Relaxed structures from a DFT study of Ta substituting for Al at the coincidence interface of RuAl(110) with O-terminated α-quartz SiO2(0001)

They can include metastable forms and reference structures, such as a clean host or a free molecule. Learned potentials proposed many of the starting structures, and made any amorphous part.

A periodic cell (Al65O72Ru66Si30Ta), relaxed in r2SCAN with the first 38 atoms held:
234
Lattice="0 8.4365 0 -14.9137 0 0 -0.4803 -0.4658 24.4985" pbc="T T T"
Si -7.204 1.386 21.048
Si -12.244 1.448 21.085
Si -4.684 5.603 21.059
Si -9.737 5.685 21.062
Si -2.287 1.564 21.209
Si -14.626 5.866 21.15
O -5.94 1.934 21.897
O -3.353 5.96 21.913
O -13.342 0.714 22.037
O -10.944 1.733 22.004
O -10.786 4.905 22.041
O -5.75 5.009 22.131
O -13.321 6.007 22.081
O -8.534 6.11 22.073
O -8.107 0.61 22.187
O -1.005 1.626 22.215
O -3.445 1.168 22.319
O -0.766 5.387 22.341
Al -2.356 5.418 23.339
Al -5.171 1.172 23.378
Al -14.395 1.254 23.397
Ru -10.044 3.383 23.498
Ru -6.549 3.363 23.513
Al -11.093 0.989 23.643
Al -8.234 5.227 23.639
Al -11.251 5.661 23.627
Ru -9.485 7.542 23.556
Ru -12.856 7.611 23.581
Ru -3.693 7.573 23.608
Al -8.305 1.555 23.715
Ru -0.801 3.388 23.709
Al -14.129 5.356 23.68
Ru -6.838 7.683 23.672
Al -2.236 1.227 23.808
Ru -3.743 3.349 23.796
Al -5.337 5.646 23.759
Ru -0.823 7.485 23.801
Ru -12.723 3.238 23.884
Ru -6.244 1.72 1.103
Ru -12.248 1.82 1.052
Ru -3.242 5.915 1.11
Ru -9.246 5.964 1.139
Ru -0.345 6.014 1.144
Ru -9.265 1.732 1.182
Ru -0.245 1.706 1.196
Ru -3.339 1.766 1.183
Al -7.769 3.846 1.159
Al -4.846 3.873 1.244
Ru -12.219 5.932 1.178
Ru -6.304 5.971 1.178
Al -10.743 8.054 1.158
Al -4.759 8.059 1.198
Al -1.741 3.825 1.29
Al -13.818 3.901 1.32
Al -10.639 3.881 1.312
Al -13.651 8.066 1.258
Al -7.781 8.073 1.258
Al -1.863 8.11 1.272
Al -13.692 1.737 3.322
Al -7.737 1.725 3.29
Al -1.791 1.737 3.296
Al -10.763 1.752 3.309
Al -4.814 1.752 3.305
Ru -9.219 3.835 3.34
Ru -3.29 3.844 3.305
Ru -12.236 3.852 3.336
Ru -6.296 3.865 3.287
Al -10.726 5.949 3.316
Al -13.732 5.965 3.313
Al -7.79 5.979 3.308
Al -4.755 5.955 3.272
Al -1.8 5.964 3.309
Ru -12.209 8.062 3.309
Ru -9.271 8.078 3.309
Ru -6.262 8.061 3.316
Ru -3.303 8.075 3.304
Ru -0.294 8.069 3.299
Ru -0.305 3.848 3.369
Ru -6.269 1.745 5.429
Ru -0.291 1.747 5.423
Ru -3.29 1.751 5.393
Al -10.784 3.847 5.41
Al -7.719 3.857 5.413
Al -4.784 3.863 5.374
Al -1.822 3.855 5.429
Ru -6.264 5.978 5.404
Ru -3.278 5.974 5.403
Ru -0.313 5.961 5.433
Al -13.757 8.062 5.399
Al -10.715 8.068 5.416
Al -7.791 8.08 5.414
Al -4.758 8.082 5.407
Al -1.779 8.083 5.384
Ru -12.24 1.71 5.464
Ru -9.253 1.761 5.455
Al -13.685 3.854 5.455
Ru -9.254 5.944 5.458
Ru -12.238 5.974 5.457
Al -10.78 1.732 7.543
Al -7.744 1.737 7.53
Al -4.729 1.771 7.532
Al -1.806 1.77 7.471
Ru -9.243 3.84 7.544
Ru -3.34 3.881 7.505
Ru -0.305 3.859 7.508
Al -13.762 5.929 7.528
Al -10.766 5.959 7.519
Al -7.746 6.007 7.476
Al -4.746 5.998 7.467
Ru -6.26 8.11 7.509
Ru -3.217 8.091 7.489
Al -13.733 1.775 7.557
Ru -6.274 3.859 7.56
Al -1.797 5.979 7.565
Ru -12.279 8.058 7.557
Ru -0.27 8.079 7.583
Ru -12.163 3.837 7.698
Ru -9.317 8.089 7.678
Al -4.666 8.214 9.446
Al -1.842 3.969 9.456
Al -13.928 3.847 9.621
Ru -7.842 3.965 9.586
Ru -9.261 6.023 9.59
Ru -6.227 5.984 9.594
Ru -9.29 1.679 9.662
Ru -0.373 1.731 9.67
Ru -6.211 1.83 9.733
Al -4.714 3.862 9.676
Ru -12.302 5.849 9.686
Ru -13.614 8.036 9.691
Al -1.786 8.031 9.68
Ru -12.277 1.788 9.829
Ru -3.142 1.798 9.776
Ru -10.417 3.865 9.817
Ru -3.386 6.034 9.769
Ru -0.3 5.971 9.792
Ru -11.029 8.064 9.762
Ta -7.585 8.128 9.761
Ru -12.238 3.571 11.479
Al -7.745 2.469 11.55
Al -4.93 6.683 11.605
Ru -9.299 7.767 11.561
Al -4.683 1.542 11.726
Al -1.499 2.564 11.727
Al -1.981 5.652 11.737
Al -10.832 5.846 11.676
Al -14.068 1.099 11.783
Al -7.613 5.837 11.76
Al -13.615 6.263 11.931
Al -10.506 1.781 11.955
O -4.771 -0.095 12.633
O -7.542 4.234 12.649
O -2.279 3.966 12.659
O -13.561 4.611 12.849
O -14.479 8.004 12.8
O -8.998 2.353 12.945
O -14.944 2.35 12.977
O -6.333 6.546 12.964
O -11.993 6.609 12.974
O -10.497 0.362 13.074
O -4.536 2.604 13.109
O -1.806 6.623 13.161
Si -3.473 3.584 13.766
Si -0.821 7.66 13.842
Si -5.784 7.825 13.827
Si -14.085 3.464 13.869
Si -8.42 3.58 13.852
Si -11.287 7.709 13.959
O -6.858 0.483 14.332
O -1.686 0.51 14.349
O -4.193 4.918 14.332
O -9.559 4.522 14.483
O -12.934 2.672 14.726
O -12.394 0.084 14.808
O -14.988 4.302 14.918
O -2.712 2.864 14.996
O -7.469 2.979 15.007
O -10.251 6.989 14.989
O -15.035 6.993 15.141
O -4.98 7.283 15.114
Si -7.089 1.515 15.586
Si -2.103 1.495 15.569
Si -4.478 5.832 15.638
Si -12.352 1.463 15.65
Si -9.656 5.652 15.659
Si -14.658 5.597 15.833
O -10.829 1.749 16.139
O -13.087 5.652 16.205
O -8.164 5.869 16.24
O -5.72 1.653 16.414
O -0.777 1.863 16.399
O -3.097 6.027 16.441
O -8.31 1.003 16.508
O -3.189 0.851 16.581
O -5.627 5.203 16.597
O -10.62 5.136 16.848
O -13.241 1.218 16.972
O -0.599 5.431 17.183
Si -9.721 1.307 17.252
Si -7.056 5.409 17.342
Si -4.552 1.13 17.4
Si -12.097 5.401 17.455
Si -14.72 1.381 17.581
Si -2.135 5.539 17.637
O -10.137 -0.056 18.022
O -4.985 -0.257 18.087
O -7.485 4.034 18.08
O -2.594 4.082 18.129
O -0.355 -0.008 18.188
O -9.579 2.509 18.321
O -12.602 4.102 18.267
O -12.087 6.68 18.442
O -6.979 6.566 18.465
O -4.348 2.224 18.578
O -14.674 2.497 18.745
O -2.189 6.61 18.846
Si -8.579 3.475 19.151
Si -6.019 7.631 19.199
Si -11.108 7.754 19.16
Si -3.545 3.44 19.252
Si -13.638 3.559 19.382
Si -1.226 7.785 19.382
O -6.889 0.398 19.811
O -11.975 0.518 19.793
O -4.535 4.561 19.829
O -9.352 4.719 19.819
O -14.513 4.765 19.994
O -2.174 0.454 20.063
O -7.919 2.656 20.361
O -10.301 7.032 20.354
O -5.208 6.98 20.414
O -2.625 2.958 20.5
O -15.126 7.245 20.51
O -12.821 2.867 20.575

A periodic cell (Al65O72Ru66Si30Ta), relaxed in r2SCAN with the first 38 atoms held:
234
Lattice="0 8.4365 0 -14.9137 0 0 -0.4803 -0.4658 24.4985" pbc="T T T"
Si -7.204 1.386 21.048
Si -12.244 1.448 21.085
Si -4.684 5.603 21.059
Si -9.737 5.685 21.062
Si -2.287 1.564 21.209
Si -14.626 5.866 21.15
O -5.94 1.934 21.897
O -3.353 5.96 21.913
O -13.342 0.714 22.037
O -10.944 1.733 22.004
O -10.786 4.905 22.041
O -5.75 5.009 22.131
O -13.321 6.007 22.081
O -8.534 6.11 22.073
O -8.107 0.61 22.187
O -1.005 1.626 22.215
O -3.445 1.168 22.319
O -0.766 5.387 22.341
Al -2.356 5.418 23.339
Al -5.171 1.172 23.378
Al -14.395 1.254 23.397
Ru -10.044 3.383 23.498
Ru -6.549 3.363 23.513
Al -11.093 0.989 23.643
Al -8.234 5.227 23.639
Al -11.251 5.661 23.627
Ru -9.485 7.542 23.556
Ru -12.856 7.611 23.581
Ru -3.693 7.573 23.608
Al -8.305 1.555 23.715
Ru -0.801 3.388 23.709
Al -14.129 5.356 23.68
Ru -6.838 7.683 23.672
Al -2.236 1.227 23.808
Ru -3.743 3.349 23.796
Al -5.337 5.646 23.759
Ru -0.823 7.485 23.801
Ru -12.723 3.238 23.884
Ru -6.243 1.722 1.102
Ru -12.247 1.82 1.052
Ru -3.241 5.914 1.109
Ru -9.245 5.962 1.138
Ru -0.345 6.013 1.141
Ru -9.264 1.732 1.181
Ru -0.245 1.706 1.195
Ru -3.339 1.766 1.183
Al -7.769 3.846 1.161
Al -4.846 3.873 1.246
Ru -12.218 5.931 1.177
Ru -6.303 5.97 1.177
Al -10.741 8.053 1.156
Al -4.76 8.059 1.196
Al -1.742 3.824 1.292
Al -13.816 3.899 1.322
Al -10.638 3.88 1.312
Al -13.651 8.066 1.257
Al -7.78 8.073 1.255
Al -1.865 8.11 1.274
Al -13.691 1.737 3.316
Al -10.759 1.75 3.306
Al -7.736 1.726 3.285
Al -1.791 1.736 3.294
Al -4.816 1.753 3.303
Ru -9.221 3.834 3.342
Ru -3.293 3.843 3.309
Ru -12.23 3.851 3.34
Ru -6.297 3.864 3.291
Al -10.723 5.949 3.309
Al -13.732 5.964 3.306
Al -7.789 5.975 3.3
Al -4.755 5.953 3.264
Al -1.801 5.964 3.304
Ru -12.208 8.061 3.305
Ru -9.265 8.077 3.303
Ru -6.26 8.061 3.315
Ru -3.309 8.075 3.308
Ru -0.296 8.068 3.296
Ru -0.304 3.847 3.369
Ru -6.269 1.75 5.422
Ru -3.295 1.75 5.39
Ru -0.287 1.744 5.419
Ru -9.249 1.766 5.445
Al -10.767 3.846 5.436
Al -7.722 3.856 5.437
Al -4.794 3.863 5.389
Al -1.821 3.852 5.428
Ru -9.251 5.94 5.442
Ru -12.237 5.971 5.445
Ru -6.26 5.975 5.387
Ru -3.278 5.972 5.396
Ru -0.313 5.958 5.424
Al -13.76 8.059 5.39
Al -10.706 8.068 5.403
Al -7.786 8.079 5.41
Al -4.769 8.082 5.424
Al -1.78 8.082 5.38
Ru -12.238 1.709 5.458
Al -13.682 3.851 5.455
Al -10.777 1.747 7.532
Al -7.738 1.73 7.525
Al -4.746 1.765 7.531
Al -1.806 1.768 7.456
Ru -3.34 3.879 7.501
Ru -0.304 3.852 7.506
Al -13.765 5.925 7.51
Al -10.765 5.944 7.489
Al -7.725 6.003 7.457
Al -4.75 5.994 7.451
Ru -12.277 8.059 7.531
Ru -6.274 8.097 7.51
Ru -3.212 8.088 7.485
Al -13.728 1.771 7.561
Ru -9.204 3.852 7.611
Ru -6.29 3.863 7.584
Al -1.794 5.974 7.555
Ru -9.344 8.089 7.623
Ru -0.269 8.077 7.578
Ru -12.169 3.83 7.694
Al -1.843 3.972 9.447
Al -4.701 8.216 9.419
Ru -9.211 6.021 9.508
Ru -9.289 1.661 9.617
Al -13.922 3.83 9.618
Ru -12.305 5.85 9.649
Ru -6.209 5.979 9.6
Al -7.595 8.108 9.644
Ru -0.383 1.721 9.664
Ru -6.222 1.804 9.719
Al -4.739 3.85 9.669
Ru -13.597 8.032 9.668
Al -1.787 8.019 9.669
Ru -11.005 8.05 9.71
Ru -3.133 1.8 9.753
Ru -7.833 3.879 9.752
Ru -3.378 6.034 9.757
Ru -0.286 5.964 9.785
Ru -12.275 1.774 9.852
Ru -10.403 3.877 9.869
Al -7.811 1.838 11.543
Ru -12.192 3.607 11.469
Ru -9.245 7.897 11.541
Al -10.807 5.966 11.595
Ta -7.679 5.971 11.643
Al -4.784 6.758 11.609
Al -4.655 1.608 11.703
Al -1.468 2.591 11.721
Al -1.942 5.663 11.722
Al -14.073 1.095 11.767
Al -13.604 6.25 11.914
Al -10.497 1.829 11.984
O -4.612 0.013 12.658
O -2.242 3.988 12.657
O -14.472 8.021 12.794
O -8.92 2.427 12.912
O -13.515 4.62 12.867
O -11.984 6.658 12.909
O -6.147 6.666 12.897
O -14.912 2.367 12.96
O -10.441 0.387 13.102
O -4.544 2.704 13.059
O -7.74 4.699 13.089
O -1.804 6.649 13.143
Si -3.455 3.625 13.751
Si -0.811 7.672 13.835
Si -5.647 7.919 13.822
Si -14.056 3.468 13.872
Si -11.256 7.701 13.94
Si -8.486 3.604 13.953
O -6.784 0.518 14.31
O -4.148 4.965 14.331
O -1.667 0.522 14.354
O -12.919 2.65 14.719
O -9.748 4.29 14.704
O -12.359 0.063 14.808
O -14.967 4.299 14.919
O -10.247 6.893 14.924
O -2.722 2.864 14.973
O -7.474 2.96 15.036
O -15.029 6.988 15.127
O -4.912 7.331 15.125
Si -12.339 1.444 15.65
Si -7.079 1.506 15.595
Si -2.1 1.509 15.567
Si -4.457 5.86 15.642
Si -9.707 5.58 15.698
Si -14.65 5.6 15.833
O -10.824 1.727 16.154
O -13.083 5.663 16.219
O -8.188 5.812 16.212
O -5.722 1.645 16.442
O -0.781 1.886 16.405
O -8.305 0.947 16.488
O -3.088 6.035 16.466
O -3.184 0.865 16.581
O -5.631 5.234 16.57
O -13.25 1.202 16.957
O -10.627 5.23 16.974
Si -9.704 1.281 17.25
O -0.592 5.431 17.182
Si -7.064 5.413 17.318
Si -4.542 1.128 17.414
Si -12.133 5.435 17.505
Si -14.723 1.378 17.576
Si -2.123 5.535 17.651
O -10.144 -0.076 18.021
O -4.963 -0.261 18.101
O -7.46 4.047 18.094
O -2.582 4.074 18.132
O -0.368 -0.012 18.175
O -9.538 2.493 18.306
O -12.625 4.114 18.288
O -6.991 6.591 18.424
O -12.165 6.712 18.495
O -4.339 2.221 18.591
O -14.671 2.478 18.755
O -2.176 6.596 18.868
Si -8.564 3.477 19.148
Si -6.026 7.63 19.189
Si -11.122 7.757 19.167
Si -3.536 3.44 19.257
Si -13.653 3.552 19.398
Si -1.22 7.785 19.385
O -6.889 0.4 19.807
O -11.964 0.543 19.786
O -4.526 4.563 19.829
O -9.349 4.712 19.823
O -14.538 4.754 20.003
O -2.17 0.453 20.065
O -7.914 2.66 20.367
O -10.311 7.027 20.353
O -5.231 6.968 20.41
O -2.618 2.962 20.506
O -15.112 7.251 20.509
O -12.831 2.871 20.593

A periodic cell (Al65O72Ru66Si30Ta), relaxed in r2SCAN with the first 38 atoms held:
234
Lattice="0 8.4365 0 -14.9137 0 0 -0.4803 -0.4658 24.4985" pbc="T T T"
Si -7.204 1.386 21.048
Si -12.244 1.448 21.085
Si -4.684 5.603 21.059
Si -9.737 5.685 21.062
Si -2.287 1.564 21.209
Si -14.626 5.866 21.15
O -5.94 1.934 21.897
O -3.353 5.96 21.913
O -13.342 0.714 22.037
O -10.944 1.733 22.004
O -10.786 4.905 22.041
O -5.75 5.009 22.131
O -13.321 6.007 22.081
O -8.534 6.11 22.073
O -8.107 0.61 22.187
O -1.005 1.626 22.215
O -3.445 1.168 22.319
O -0.766 5.387 22.341
Al -2.356 5.418 23.339
Al -5.171 1.172 23.378
Al -14.395 1.254 23.397
Ru -10.044 3.383 23.498
Ru -6.549 3.363 23.513
Al -11.093 0.989 23.643
Al -8.234 5.227 23.639
Al -11.251 5.661 23.627
Ru -9.485 7.542 23.556
Ru -12.856 7.611 23.581
Ru -3.693 7.573 23.608
Al -8.305 1.555 23.715
Ru -0.801 3.388 23.709
Al -14.129 5.356 23.68
Ru -6.838 7.683 23.672
Al -2.236 1.227 23.808
Ru -3.743 3.349 23.796
Al -5.337 5.646 23.759
Ru -0.823 7.485 23.801
Ru -12.723 3.238 23.884
Ru -6.244 1.725 1.103
Ru -12.249 1.821 1.053
Ru -3.241 5.917 1.11
Ru -9.245 5.966 1.138
Ru -0.346 6.019 1.143
Ru -9.266 1.735 1.181
Ru -0.244 1.708 1.196
Ru -3.338 1.77 1.183
Al -7.771 3.848 1.159
Al -4.842 3.876 1.242
Ru -12.219 5.937 1.178
Ru -6.304 5.972 1.178
Al -10.742 8.056 1.157
Al -4.758 8.062 1.194
Al -1.741 3.828 1.29
Al -13.817 3.904 1.315
Al -10.643 3.884 1.307
Al -13.65 8.069 1.259
Al -7.781 8.076 1.257
Al -1.866 8.114 1.278
Al -13.695 1.741 3.327
Al -7.741 1.734 3.288
Al -1.791 1.742 3.3
Al -10.761 1.756 3.31
Al -4.811 1.761 3.308
Ru -9.229 3.841 3.329
Ru -12.238 3.856 3.334
Ru -6.293 3.871 3.278
Ru -3.291 3.851 3.303
Al -13.73 5.972 3.313
Al -10.728 5.956 3.313
Al -7.79 5.983 3.307
Al -4.753 5.96 3.273
Al -1.805 5.972 3.313
Ru -12.209 8.069 3.31
Ru -9.269 8.082 3.306
Ru -6.258 8.07 3.315
Ru -3.312 8.083 3.312
Ru -0.295 8.074 3.3
Ru -0.299 3.855 3.362
Ru -6.271 1.769 5.426
Ru -3.29 1.769 5.407
Ru -0.293 1.753 5.429
Al -10.786 3.856 5.404
Al -7.735 3.868 5.381
Al -4.782 3.871 5.371
Al -1.804 3.863 5.405
Ru -9.258 5.952 5.449
Ru -6.257 5.978 5.398
Ru -3.282 5.976 5.42
Ru -0.313 5.972 5.428
Al -13.757 8.071 5.398
Al -10.708 8.078 5.417
Al -7.789 8.089 5.409
Al -4.766 8.093 5.424
Al -1.784 8.091 5.386
Ru -12.236 1.717 5.469
Ru -9.256 1.769 5.455
Al -13.687 3.862 5.456
Ru -12.235 5.984 5.461
Al -7.748 1.733 7.53
Al -4.746 1.762 7.537
Al -1.8 1.772 7.49
Ru -9.238 3.847 7.518
Ru -6.274 3.874 7.542
Ru -3.338 3.896 7.524
Ru -0.319 3.871 7.509
Al -13.765 5.937 7.521
Al -10.756 5.957 7.535
Al -7.741 6.026 7.452
Al -4.762 6.033 7.498
Ru -6.275 8.122 7.499
Ru -3.213 8.103 7.504
Al -10.768 1.742 7.565
Al -13.729 1.789 7.552
Al -1.785 6.001 7.561
Ru -12.273 8.066 7.556
Ru -0.265 8.09 7.582
Ru -12.162 3.844 7.693
Ru -9.336 8.083 7.662
Al -4.719 8.2 9.435
Al -1.821 3.96 9.476
Al -13.918 3.864 9.618
Ru -7.864 3.973 9.57
Ru -6.279 6.048 9.607
Ru -9.188 6.066 9.601
Al -7.601 8.171 9.649
Ru -9.242 1.697 9.662
Ru -0.346 1.754 9.67
Ta -4.777 3.915 9.673
Ru -12.318 5.867 9.68
Ru -13.613 8.052 9.686
Al -1.744 8.069 9.689
Ru -12.274 1.801 9.842
Ru -6.234 1.803 9.755
Ru -3.176 1.792 9.784
Ru -10.415 3.898 9.798
Ru -0.301 5.981 9.798
Ru -3.343 6.073 9.779
Ru -11.028 8.091 9.754
Ru -12.213 3.575 11.472
Ru -9.257 7.759 11.466
Al -7.718 2.534 11.568
Al -4.927 6.672 11.605
Al -4.688 1.523 11.746
Al -1.522 2.532 11.719
Al -10.833 5.882 11.651
Al -14.08 1.092 11.788
Al -1.971 5.635 11.757
Al -7.566 5.78 11.766
Al -10.471 1.75 11.928
Al -13.617 6.26 11.93
O -4.775 -0.106 12.646
O -2.27 3.946 12.671
O -7.511 4.209 12.703
O -13.555 4.601 12.835
O -14.481 7.992 12.802
O -8.999 2.356 12.944
O -10.446 0.315 13.027
O -14.937 2.338 12.984
O -6.351 6.549 12.975
O -11.985 6.603 12.967
O -4.544 2.611 13.113
O -1.795 6.597 13.186
Si -3.468 3.577 13.774
Si -5.791 7.818 13.838
Si -14.081 3.461 13.864
Si -8.431 3.561 13.881
Si -0.816 7.65 13.852
Si -11.26 7.705 13.938
O -6.86 0.479 14.343
O -1.689 0.499 14.35
O -4.186 4.914 14.336
O -9.566 4.518 14.491
O -12.922 2.682 14.723
O -12.362 0.105 14.769
O -14.981 4.307 14.91
O -2.718 2.851 15.006
O -7.498 2.959 15.048
O -10.241 6.987 14.984
O -4.983 7.275 15.122
O -15.02 6.999 15.154
Si -12.334 1.468 15.637
Si -7.089 1.498 15.608
Si -2.098 1.484 15.573
Si -4.473 5.826 15.644
Si -9.65 5.653 15.663
Si -14.649 5.595 15.835
O -10.813 1.748 16.136
O -13.079 5.645 16.206
O -8.154 5.863 16.237
O -5.712 1.645 16.419
O -0.766 1.855 16.391
O -3.091 6.024 16.443
O -8.299 0.973 16.536
O -3.179 0.841 16.592
O -5.62 5.193 16.603
O -10.611 5.147 16.859
O -13.229 1.205 16.952
O -0.592 5.423 17.182
Si -9.716 1.299 17.259
Si -7.051 5.404 17.344
Si -4.544 1.125 17.407
Si -12.092 5.401 17.459
Si -14.704 1.376 17.571
Si -2.128 5.537 17.638
O -10.146 -0.061 18.024
O -4.979 -0.26 18.094
O -7.483 4.032 18.084
O -2.588 4.082 18.133
O -15.256 -0.009 18.188
O -9.577 2.506 18.323
O -12.591 4.1 18.272
O -12.096 6.679 18.448
O -6.977 6.565 18.464
O -4.343 2.223 18.58
O -14.659 2.496 18.732
O -2.18 6.613 18.843
Si -8.579 3.475 19.153
Si -6.02 7.63 19.201
Si -11.115 7.752 19.164
Si -3.542 3.441 19.254
Si -13.633 3.559 19.381
Si -1.219 7.789 19.38
O -6.889 0.399 19.809
O -11.98 0.519 19.792
O -4.534 4.563 19.827
O -9.353 4.719 19.818
O -14.512 4.765 19.992
O -2.168 0.459 20.059
O -7.92 2.657 20.364
O -10.304 7.032 20.356
O -5.212 6.98 20.418
O -2.625 2.961 20.503
O -15.124 7.246 20.511
O -12.823 2.867 20.578

A periodic cell (Al65O72Ru66Si30Ta), relaxed in r2SCAN with the first 38 atoms held:
234
Lattice="0 8.4365 0 -14.9137 0 0 -0.4803 -0.4658 24.4985" pbc="T T T"
Si -7.204 1.386 21.048
Si -12.244 1.448 21.085
Si -4.684 5.603 21.059
Si -9.737 5.685 21.062
Si -2.287 1.564 21.209
Si -14.626 5.866 21.15
O -5.94 1.934 21.897
O -3.353 5.96 21.913
O -13.342 0.714 22.037
O -10.944 1.733 22.004
O -10.786 4.905 22.041
O -5.75 5.009 22.131
O -13.321 6.007 22.081
O -8.534 6.11 22.073
O -8.107 0.61 22.187
O -1.005 1.626 22.215
O -3.445 1.168 22.319
O -0.766 5.387 22.341
Al -2.356 5.418 23.339
Al -5.171 1.172 23.378
Al -14.395 1.254 23.397
Ru -10.044 3.383 23.498
Ru -6.549 3.363 23.513
Al -11.093 0.989 23.643
Al -8.234 5.227 23.639
Al -11.251 5.661 23.627
Ru -9.485 7.542 23.556
Ru -12.856 7.611 23.581
Ru -3.693 7.573 23.608
Al -8.305 1.555 23.715
Ru -0.801 3.388 23.709
Al -14.129 5.356 23.68
Ru -6.838 7.683 23.672
Al -2.236 1.227 23.808
Ru -3.743 3.349 23.796
Al -5.337 5.646 23.759
Ru -0.823 7.485 23.801
Ru -12.723 3.238 23.884
Ru -6.243 1.722 1.101
Ru -12.248 1.821 1.052
Ru -3.242 5.918 1.111
Ru -9.245 5.965 1.138
Ru -0.345 6.018 1.143
Ru -9.265 1.732 1.18
Ru -0.246 1.707 1.196
Ru -3.339 1.767 1.182
Al -7.771 3.846 1.159
Al -4.843 3.874 1.24
Ru -12.219 5.935 1.178
Ru -6.305 5.972 1.178
Al -10.743 8.055 1.16
Al -4.76 8.06 1.198
Al -1.741 3.827 1.288
Al -13.82 3.903 1.319
Al -10.64 3.883 1.308
Al -13.65 8.068 1.26
Al -7.782 8.074 1.258
Al -1.865 8.113 1.277
Al -13.693 1.74 3.319
Al -7.738 1.73 3.282
Al -1.797 1.739 3.292
Al -10.761 1.752 3.305
Al -4.813 1.753 3.302
Ru -9.225 3.836 3.33
Ru -3.29 3.848 3.303
Ru -12.238 3.857 3.33
Ru -6.291 3.867 3.278
Al -13.733 5.97 3.314
Al -10.723 5.952 3.314
Al -7.796 5.976 3.309
Al -4.754 5.957 3.268
Al -1.801 5.97 3.31
Ru -12.208 8.065 3.313
Ru -9.268 8.078 3.311
Ru -6.263 8.062 3.318
Ru -3.31 8.078 3.311
Ru -0.295 8.073 3.302
Ru -0.308 3.853 3.368
Ru -6.268 1.75 5.418
Ru -9.247 1.762 5.445
Ru -3.294 1.753 5.397
Ru -0.302 1.751 5.413
Al -10.788 3.849 5.394
Al -13.691 3.863 5.445
Al -7.712 3.859 5.391
Al -4.781 3.865 5.366
Al -1.826 3.861 5.429
Ru -6.26 5.977 5.392
Ru -3.281 5.98 5.403
Ru -0.316 5.971 5.435
Al -13.755 8.069 5.409
Al -10.703 8.073 5.431
Al -7.792 8.077 5.422
Al -4.771 8.086 5.431
Al -1.786 8.086 5.385
Ru -12.237 1.716 5.455
Ru -9.259 5.936 5.463
Ru -12.233 5.988 5.456
Al -10.755 1.726 7.529
Al -7.732 1.717 7.517
Al -13.756 1.778 7.51
Al -4.745 1.762 7.54
Al -1.808 1.779 7.478
Ru -9.247 3.822 7.509
Ru -6.274 3.858 7.531
Ru -3.35 3.882 7.504
Ru -0.312 3.869 7.504
Al -13.76 5.939 7.523
Al -10.762 5.964 7.549
Al -7.733 6.012 7.467
Al -4.754 6.009 7.47
Ru -6.279 8.106 7.514
Ru -3.215 8.095 7.5
Al -1.805 5.98 7.567
Ru -12.27 8.069 7.581
Ru -0.285 8.085 7.585
Ru -12.156 3.853 7.661
Ru -9.321 8.07 7.687
Al -4.714 8.222 9.44
Ru -7.861 3.986 9.539
Al -1.851 3.969 9.457
Ru -12.269 1.789 9.643
Al -13.906 3.847 9.589
Ru -6.233 5.999 9.586
Ru -9.174 6.089 9.639
Ru -9.246 1.69 9.669
Ru -0.355 1.748 9.68
Ru -6.237 1.834 9.724
Ru -10.45 3.95 9.732
Al -4.757 3.865 9.67
Ru -12.337 5.863 9.704
Al -1.786 8.045 9.692
Ru -13.637 8.057 9.695
Al -7.558 8.157 9.721
Ru -3.149 1.801 9.77
Ru -3.39 6.042 9.767
Ru -0.304 5.977 9.784
Ru -11.035 8.061 9.805
Al -7.682 2.551 11.545
Ru -12.297 3.569 11.509
Ru -9.315 7.772 11.521
Al -4.922 6.693 11.598
Al -4.708 1.556 11.711
Al -1.495 2.555 11.737
Al -1.982 5.654 11.732
Al -10.857 5.832 11.69
Al -7.561 5.819 11.736
Al -13.966 1.176 11.798
Ta -10.598 1.816 11.777
Al -13.629 6.291 11.962
O -4.775 -0.086 12.629
O -2.286 3.97 12.652
O -7.499 4.236 12.664
O -14.451 8.02 12.787
O -8.953 2.367 12.947
O -13.604 4.632 12.879
O -14.973 2.355 13.002
O -12.003 6.592 13.008
O -6.358 6.575 12.955
O -10.48 0.301 13.111
O -4.548 2.614 13.099
O -1.773 6.625 13.15
Si -3.478 3.585 13.758
Si -0.796 7.672 13.829
Si -5.787 7.839 13.823
Si -14.114 3.471 13.89
Si -8.386 3.593 13.869
Si -11.304 7.675 14.006
O -6.855 0.497 14.337
O -1.681 0.505 14.345
O -4.194 4.92 14.33
O -9.534 4.531 14.483
O -12.401 0.089 14.826
O -12.96 2.68 14.753
O -2.72 2.856 14.985
O -7.453 2.988 15.03
O -15.011 4.303 14.95
O -10.274 6.971 15.043
O -15.013 7.002 15.13
O -4.987 7.282 15.106
Si -7.085 1.516 15.6
Si -2.103 1.491 15.561
Si -4.479 5.835 15.636
Si -12.364 1.471 15.666
Si -9.655 5.633 15.685
Si -14.657 5.609 15.84
O -10.838 1.756 16.146
O -13.084 5.652 16.208
O -8.166 5.863 16.263
O -5.722 1.649 16.433
O -0.78 1.861 16.397
O -3.099 6.032 16.44
O -8.318 1.006 16.505
O -3.189 0.846 16.573
O -5.625 5.204 16.598
O -10.622 5.092 16.858
O -13.246 1.216 16.991
O -0.597 5.467 17.194
Si -9.726 1.309 17.255
Si -4.544 1.126 17.406
Si -7.048 5.405 17.355
Si -12.098 5.386 17.459
Si -14.731 1.38 17.585
Si -2.138 5.549 17.639
O -10.141 -0.055 18.022
O -4.975 -0.261 18.093
O -7.476 4.029 18.091
O -2.588 4.087 18.126
O -0.369 -0.011 18.186
O -9.577 2.509 18.325
O -12.618 4.09 18.265
O -12.077 6.667 18.444
O -6.971 6.563 18.475
O -4.334 2.222 18.58
O -14.692 2.493 18.753
O -2.205 6.612 18.854
Si -8.578 3.474 19.155
Si -6.013 7.633 19.204
Si -11.108 7.751 19.162
Si -3.536 3.443 19.252
Si -13.65 3.552 19.384
Si -1.234 7.783 19.384
O -6.885 0.403 19.807
O -11.978 0.513 19.794
O -4.531 4.564 19.826
O -9.352 4.72 19.817
O -14.518 4.764 19.995
O -2.178 0.454 20.064
O -7.923 2.656 20.367
O -10.297 7.034 20.355
O -5.207 6.984 20.422
O -2.619 2.961 20.5
O -15.128 7.243 20.508
O -12.826 2.864 20.574
